{"formula": "amorphous SiO2 with 4.1 F per nm²", "case": "HfCl4 adsorbed, 1.45 nm² cell", "xc": "HSE06-D3(BJ)//r2SCAN+rVV10", "remark": "not checked against measurements; one patch of a glass that a learned potential made; the slab has a lower form", "molecular adsorption energy (negative if bound) [eV]": -0.74}
{"formula": "clean Ru(0001) surface", "case": "tetrakis(dimethylamido)titanium adsorbed on a full inhibitor layer of butanethiol (bound by BuSH → C4H9S* + ½ H2; 5.7 per nm²), 1.57 nm² periodic slab model", "xc": "optB88-vdW//r2SCAN+rVV10", "remark": "not checked against measurements", "molecular adsorption energy (negative if bound) [eV]": -0.81}
{"formula": "a-Si₃N₄ with an areal density of 4.3 per nm² for NH₂ and 4.3 per nm² for NH", "case": "MoO2Cl2 adsorbed on a full inhibitor layer of phenol (bound by phenol → C6H5O* + H*; 1.7 per nm²), less one molecule per cell,, 1.16 nm² periodic slab model", "xc": "r2SCAN+rVV10", "remark": "not checked against measurements; one patch of a glass that a learned potential made; the slab has a lower form", "molecular adsorption energy (negative if bound) [eV]": -1.45}
{"formula": "clean W(110) surface", "case": "tetrakis(dimethylamido)hafnium adsorbed on a full inhibitor layer of trichloro(propyl)silane (bound by Si(nPr)Cl3 → SiC3H7* + 3 Cl*; 1.3 per nm²), 1.48 nm² periodic slab model", "xc": "rev-vdW-DF2//r2SCAN+rVV10", "remark": "not checked against measurements; the inhibitors move aside, over an unknown barrier", "molecular adsorption energy (negative if bound) [eV]": -1.16}